Computed values

MnWB (P4/mbm), on the lattice of MoWB by r2SCAN meta-GGA (remark: doubtful) -> elastic stiffness c44 97.92 GPa, Poisson's ratio (Voigt–Reuss–Hill average) 0.004, speed of sound (longitudinal, polycrystalline) 4.766 km s⁻¹, polycrystalline transverse sound velocity 3.364 km s⁻¹, Θ_D (elastic) 471.8 K